Calculated properties

PET-MAD-S 1.6 (machine-learned potential) gives a (11-20)-oriented surface of hexagonal Y2TeS in P63/mmc (8.0 Å film) a surface energy of 0.9 J/m2.